Simulation summary

## O(2×2)/Ru(0001) surface with hcp-site O at 1/4 ML coverage, surface Ru atom (bonded to 9 Ru, and to Cl of the adsorbate; 1.2 Å below the adsorbate-free surface's top heavy atom) beside intact adsorbed MoOCl4, surface coverage 0.99 nm⁻²
PBEsol ΔSCF on r2SCAN+rVV10 geometries results
remark: its lab check passed, but had no case like this; at best metastable, as a reacted form is lower
BE(Ru 3d5/2) relative to the Fermi edge with single-line experimental calibration: 279.70 eV
ΔBE(Ru 3d5/2) vs. the substrate peak: -0.29 eV